At the r2SCAN shifted to the HSE06 gap level, Li₄ZrF₈ (lithium zirconium fluoride) (space group No. 62) shows an E_onset (direct absorption, α = 1/μm) of 8.76 eV, a theoretical onset energy in excess of the band gap E_g of 0.24 eV, an E_onset (direct absorption, α = 10/μm) of 9.12 eV, an absorption coefficient at 589 nm from direct transitions of 0.00 per μm and an ideal solar cell efficiency η (thickness L = 0.5 μm, direct absorption) of 0.0 %.
At the r2SCAN shifted to the HSE06 gap level, Cs1 H1 O4 Ra1 Si1 (space group No. 4) shows an E_onset (direct absorption, α = 1/μm) of 6.16 eV, a theoretical onset energy in excess of the band gap E_g of 0.90 eV, an E_onset (direct absorption, α = 10/μm) of 6.77 eV, an absorption coefficient at 589 nm from direct transitions of 0.00 per μm and an ideal solar cell efficiency η (thickness L = 0.5 μm, direct absorption) of 0.0 %.
At the r2SCAN+rVV10 shifted to the HSE06 gap level, Mg1 Mo1 O6 Po1 (space group No. 18) shows an E_onset (direct absorption, α = 1/μm) of 4.35 eV, a theoretical onset energy in excess of the band gap E_g of 0.18 eV, an E_onset (direct absorption, α = 10/μm) of 4.50 eV, an absorption coefficient at 589 nm from direct transitions of 0.00 per μm and an ideal solar cell efficiency η (thickness L = 0.5 μm, direct absorption) of 0.0 %.
At the r2SCAN+U shifted to the HSE06 gap level, orthorhombic nickel arsenate shows an E_onset (direct absorption, α = 1/μm) of 5.00 eV, a theoretical onset energy in excess of the band gap E_g of 0.84 eV, an E_onset (direct absorption, α = 10/μm) of 5.34 eV, an absorption coefficient at 589 nm from direct transitions of 0.00 per μm and an ideal solar cell efficiency η (thickness L = 0.5 μm, direct absorption) of 0.0 %.
At the r2SCAN shifted to the HSE06 gap level, CsK2AlO3 (space group C2/m) shows an E_onset (direct absorption, α = 1/μm) of 5.24 eV, a theoretical onset energy in excess of the band gap E_g of 0.73 eV, an E_onset (direct absorption, α = 10/μm) of 5.69 eV, an absorption coefficient at 589 nm from direct transitions of 0.00 per μm and an ideal solar cell efficiency η (thickness L = 0.5 μm, direct absorption) of 0.0 %.
At the r2SCAN shifted to the HSE06 gap level, Cs₃Mg₂H₇ (cesium magnesium hydride) (space group No. 139) shows an E_onset (direct absorption, α = 1/μm) of 4.47 eV, a theoretical onset energy in excess of the band gap E_g of 0.63 eV, an E_onset (direct absorption, α = 10/μm) of 5.02 eV, an absorption coefficient at 589 nm from direct transitions of 0.00 per μm and an ideal solar cell efficiency η (thickness L = 0.5 μm, direct absorption) of 0.0 %.
According to r2SCAN shifted to the HSE06 gap, Ba3Hf2TiO9 (space group P-3m1) has an E_onset (direct absorption, α = 1/μm) of 4.39 eV, a theoretical onset energy in excess of the band gap E_g of 0.18 eV, an E_onset (direct absorption, α = 10/μm) of 4.74 eV, an absorption coefficient at 589 nm from direct transitions of 0.00 per μm and an ideal solar cell efficiency η (thickness L = 0.5 μm, direct absorption) of 0.0 %.
At the r2SCAN shifted to the HSE06 gap level, SrDy2Al2O7 (space group I4/mmm) (remark: 4f levels left out) shows an E_onset (direct absorption, α = 1/μm) of 6.67 eV, a theoretical onset energy in excess of the band gap E_g of 1.15 eV, an E_onset (direct absorption, α = 10/μm) of 7.11 eV, an absorption coefficient at 589 nm from direct transitions of 0.00 per μm and an ideal solar cell efficiency η (thickness L = 0.5 μm, direct absorption) of 0.0 %.
According to r2SCAN shifted to the HSE06 gap, calcium magnesium tungstate (Ca₂MgWO₆) (space group No. 14) has an E_onset (direct absorption, α = 1/μm) of 5.00 eV, a theoretical onset energy in excess of the band gap E_g of 0.13 eV, an E_onset (direct absorption, α = 10/μm) of 5.16 eV, an absorption coefficient at 589 nm from direct transitions of 0.00 per μm and an ideal solar cell efficiency η (thickness L = 0.5 μm, direct absorption) of 0.0 %.
According to r2SCAN shifted to the HSE06 gap, Nd3 O7 Sb1 (space group No. 63) (remark: 4f levels left out) has an E_onset (direct absorption, α = 1/μm) of 5.00 eV, a theoretical onset energy in excess of the band gap E_g of 0.55 eV, an E_onset (direct absorption, α = 10/μm) of 5.71 eV, an absorption coefficient at 589 nm from direct transitions of 0.00 per μm and an ideal solar cell efficiency η (thickness L = 0.5 μm, direct absorption) of 0.0 %.
At the r2SCAN+rVV10 shifted to the HSE06 gap level, KSrSmBr₆ (potassium strontium samarium bromide) (space group No. 163) (remark: 4f levels left out) shows an E_onset (direct absorption, α = 1/μm) of 5.62 eV, a theoretical onset energy in excess of the band gap E_g of 0.13 eV, an E_onset (direct absorption, α = 10/μm) of 5.69 eV, an absorption coefficient at 589 nm from direct transitions of 0.00 per μm and an ideal solar cell efficiency η (thickness L = 0.5 μm, direct absorption) of 0.0 %.
According to r2SCAN+rVV10 shifted to the HSE06 gap, C₂₀H₁₄S₂ (space group No. 2) has an E_onset (direct absorption, α = 1/μm) of 3.12 eV, a theoretical onset energy in excess of the band gap E_g of 0.08 eV, an E_onset (direct absorption, α = 10/μm) of 3.49 eV, an absorption coefficient at 589 nm from direct transitions of 0.00 per μm and an ideal solar cell efficiency η (thickness L = 0.5 μm, direct absorption) of 2.8 %.
At the r2SCAN+U+rVV10 shifted to the HSE06 gap level, TlNiInBr₆ (thallium nickel indium bromide) (space group No. 149) shows an E_onset (direct absorption, α = 1/μm) of 3.24 eV, a theoretical onset energy in excess of the band gap E_g of 0.22 eV, an E_onset (direct absorption, α = 10/μm) of 3.82 eV, an absorption coefficient at 589 nm from direct transitions of 0.00 per μm and an ideal solar cell efficiency η (thickness L = 0.5 μm, direct absorption) of 2.5 %.
According to r2SCAN+U shifted to the HSE06 gap, RbBa₂Ni₂F₁₁ (rubidium barium nickel fluoride) (space group No. 139) has an E_onset (direct absorption, α = 1/μm) of 3.35 eV, a theoretical onset energy in excess of the band gap E_g of 0.12 eV, an E_onset (direct absorption, α = 10/μm) of 4.95 eV, an absorption coefficient at 589 nm from direct transitions of 0.00 per μm and an ideal solar cell efficiency η (thickness L = 0.5 μm, direct absorption) of 1.5 %.
According to r2SCAN+rVV10 shifted to the HSE06 gap, Fr₂LiH₃ (francium lithium hydride) (space group No. 63) has an E_onset (direct absorption, α = 1/μm) of 3.79 eV, a theoretical onset energy in excess of the band gap E_g of 0.07 eV, an E_onset (direct absorption, α = 10/μm) of 4.03 eV, an absorption coefficient at 589 nm from direct transitions of 0.00 per μm and an ideal solar cell efficiency η (thickness L = 0.5 μm, direct absorption) of 0.3 %.
At the r2SCAN+rVV10 shifted to the HSE06 gap level, C₁₀H₁₁FeN₄O₃S (space group No. 2) shows an E_onset (direct absorption, α = 1/μm) of 3.39 eV, a theoretical onset energy in excess of the band gap E_g of 0.00 eV, an E_onset (direct absorption, α = 10/μm) of 3.42 eV, an absorption coefficient at 589 nm from direct transitions of 0.00 per μm and an ideal solar cell efficiency η (thickness L = 0.5 μm, direct absorption) of 1.7 %.